C dangling bond (backed by three Si, a C adatom over a second-layer C) near the interface of SiO2 on the polar faces of 4H-SiC, 0.4 Å into the amorphous SiO2 from interface 1, the Si face (0001) of 4H-SiC against SiO2 by HISS (remark: one site in one model; shallow levels aren't counted) → favored charge state with the Fermi energy at the 4H-SiC VBM 1 e, equilibrium defect charge with E_F aligned to the bottom of the conduction band of 4H-SiC 0.00 e